First-principles data

According to GGA-PBEsol, CaY$_{3}$Te$_{4}$ in Pm$\bar{3}$m, no. 221 (wavelength: 555, thickness: 200) has a b* component in CIE L*a*b* color space of -18, a chroma √(a*² + b*²) of 18, a solar-weighted absorptance of a planar surface of 53 %, a T$_{vis}$ (daylight, 200 nm thick film) of 6 %, a spectral width of the hyperbolic region of 0.00 eV and a reflectance difference between polarizations at 555 nm of 0 points.

At the r²SCAN+rVV10 level, Ba$_{4}$Bi$_{3}$HgO$_{12}$ in P4/m, no. 83 shows an atomic volume of 16 Å³/atom.

According to r²SCANh, Sm$_{4}$Si$_{2}$O$_{7}$Te$_{3}$ in I4$_{1}$/amd, no. 141 (remark: without LO-TO splitting) has a highest Γ-point phonon frequency of 978 cm^-1.

At the r²SCAN, for the best-conducting or the mean polarisation level, Ca$_{5}$BiO$_{5}$ in P4/mmm, no. 123 shows a lowest plasmon energy (best-conducting or mean polarization) of 2.72 eV.

At the HSE level, CaPtO3 in Cmcm shows a theoretical minimum direct band gap of 3.21 eV.

According to r²SCAN, the (001) surface of Ni3CdZn2Al12 in I4/mcm (no spin) has a surface energy γ of 0.9 J/m².

At the GGA-PBEsol level, Ta2Cr4Si5 in Ibam shows a ΔE$_{f}$ of -0.5 eV atom⁻¹.

At the r²SCAN+rVV10 level, RhIrS3 in R-3 shows a bulk modulus B of 171 GPa.